{"compound": "(-111)-oriented monoclinic HfO2 after surface hydroxylation (2.3 × 10¹⁴ terminal and 2.3 × 10¹⁴ bridging OH groups/cm²)", "system": "surface Hf atom (bonded to 6 O, and to Cl of the adsorbate; 1.6 Å below the adsorbate-free surface's top heavy atom; one of 2 alike) beside intact adsorbed HfCl4, coverage 0.76 per nm²", "method": "r²SCAN+rVV10", "remark": "partly dissociated, with a bond stretched by over 18%; at best metastable, as a reacted form is lower; a bond of the surface opens", "shortest Hf–O bond length [angstrom]": 2.00, "d_max(Hf–O) [angstrom]": 2.30, "Hf–Cl bond length to the adsorbate [angstrom]": 2.65}
{"compound": "α-cristobalite SiO2(101) with 4.9 Q³ silanols/nm²", "system": "Hf atom (in Cl3H2HfO3Zr; bonded to 3 O, and to 2 O of the surface) of the adsorbed product of the step Hf-O-H* + ZrCl4 → Hf-O-ZrCl3* + HCl (earlier: HfCl4 binds at O-H and loses Cl as HCl, then H2O replaces the grafted group's Cl with OH, releasing HCl (three times)), coverage 0.61 per nm²", "method": "r²SCAN+rVV10", "remark": "the product may have lower forms", "shortest Hf–O bond length [angstrom]": 1.96, "d_max(Hf–O) [angstrom]": 2.07, "closest Hf–O contact distance to the surface [angstrom]": 1.93, "d_max(Hf–O) to the surface [angstrom]": 2.27, "vertical position with respect to the top non-H surface atom prior to adsorption [angstrom]": 1.1}
{"compound": "Ru(0001) with one hcp-bound O atom per four top-layer Ru atoms (2×2 periodicity)", "system": "Hf atom (bonded to 4 O, and to O and Ru of the surface) of intact adsorbed Hf(OMe)4, coverage 0.99 per nm²", "method": "r²SCAN+rVV10", "shortest Hf–O bond length [angstrom]": 1.91, "d_max(Hf–O) [angstrom]": 2.15, "bond length between adsorbate Hf and surface O [angstrom]": 2.20, "bond length between adsorbate Hf and surface Ru [angstrom]": 2.79, "vertical position with respect to the top non-H surface atom prior to adsorption [angstrom]": 1.5}
{"compound": "bare Mo(110)", "system": "Hf atom (bonded to 4 O, and to Mo of the surface) of intact adsorbed Hf(OMe)4, coverage 0.89 per nm²", "method": "r²SCAN+rVV10", "shortest Hf–O bond length [angstrom]": 1.92, "d_max(Hf–O) [angstrom]": 2.12, "bond length between adsorbate Hf and surface Mo [angstrom]": 2.78, "vertical position with respect to the top non-H surface atom prior to adsorption [angstrom]": 2.4}